DFT results

With GGA-PBEsol, we obtain for Ga replacing Au (Ga_Au) (7-fold site) in Au4Sn2Sb [P2_1/m] (1-in-16 replacement) a density of states within about 0.4 eV of the Fermi energy of 0.436 states/eV per atom.

With r²SCAN+rVV10, we obtain for InNiO3 [R3c] (remark: doubtful: it includes the strain energy of another functional's geometry) an E_form of -1.5 eV per atom.

With EV93, we obtain for the (100) Ca2ZnO3 surface [Cmc2_1] (11.2 Å thick) an ionisation energy of 2.9 eV.

Calculations on Fe replacing Ni (Fe_Ni) in KNa2NiO2 [I4/mmm] (1-in-5 replacement) with r²SCAN (remark: doubtful: the cells may be in different spin or electronic states, so their differences needn't come from the stated change) yield a spin polarization ratio near the Fermi energy of -98.94 % and a highest spin moment of any atom of 2.619 μ_B.

With r²SCAN, we obtain for PtAg3 [C2/m] a shortest nearest-neighbor distance of 2.841 angstrom.

Calculations on Al5GaN5P [R3] with B1WC yield a calculated bandgap energy of 3.4 eV.

With SevenNet-0 (machine-learned potential), we obtain for Hg replacing Zn (Hg_Zn) in ZnAs2 (zinc diarsenide) [P4_32_12] (1-in-16 replacement) a substitutional energy of 0.5 eV.

Calculations on the (110) MoMn2Ga surface [P4/mmm] (4.2 Å thick) with PBEsol+DMFT yield a largest paramagnetic-state d-shell local moment at long times of 3.104 μ_B and a largest instantaneous d-shell magnetic moment of 3.417 μ_B.

Calculations on Cd replacing Au (Cd_Au) in Au2Pd3Sn2 [C2/m] (1-in-8 replacement) with r²SCAN yield a density of states within about 0.4 eV of the Fermi energy of 0.350 states/eV per atom.

With MACE-MPA-0 (machine-learned potential), we obtain for Au replacing Ni (Au_Ni) in Ir2CoNiAl4 [P4/mmm] (1-in-4 replacement) a substitutional energy of 1.0 eV.

With GGA-PBEsol, we obtain for the (100) Rh5Cu surface [C2/m] (11.9 Å thick) an electron work function of 4.6 eV.

With LDA, we obtain for Bi replacing Te (Bi_Te) (next to 3 Sc) in Sc2GeSb2Te7 [P-3m1] (1-in-21 replacement) (remark: doubtful) a net μ_spin per cell of 0.000 μ_B and a highest spin moment of any atom of 0.000 μ_B.